DFT results

As on the Si site (next to 1 Pd and 5 Pt) in Pt3PdGe2Si2 (Pm) (As doping level: 25%) was studied in PBEsol, where its cell length a equals 5.690 Å, its unit-cell edge length b equals 3.650 Å, its c-axis length equals 6.083 Å, its average bond length at the dopant site (6 nearest neighbors) equals 2.601 Å and its per-atom volume change ΔV/V_0 equals 1.845 %.

Within PET-OMAD-S (machine-learned potential), the (010) facet of ditantalum pentoxide (Cmmm) (thickness t = 13.0 Å) is found to have a surface formation energy of 0.76 J/m2.